Simulation summary

r2SCAN+rVV10 predicts that a Cl atom (in Cl4Ta; bonded to Ta, and to 2 Mo of the surface; one of 2 alike) of the adsorbed product of the step TaCl5 → TaCl4* + Cl* on Mo(110) (clean surface) (coverage 0.89 × 10¹⁴ cm⁻²) (remark: the product may have lower forms) has a Cl-Ta bond distance of 2.54 Å, a closest Cl–Mo contact distance to the surface of 2.58 Å, a longest adsorbate–surface Cl–Mo bond of 2.81 Å and a vertical distance above the highest heavy atom of the adsorbate-free surface of 2.4 Å.
r2SCAN+rVV10 gives a Cl atom (in Cl3Ta; bonded to Ta) of reacted TaCl5 (split into Cl3Ta (on Co and Si), Cl (on Si) and Cl (on Co and Si)) on CoSi2(111) (bare, Si-Co-Si termination) (coverage 0.91 × 10¹⁴ cm⁻²) (remark: other products may be lower) a Cl-Ta bond distance of 2.31 Å and a vertical distance above the highest heavy atom of the adsorbate-free surface of 3.3 Å.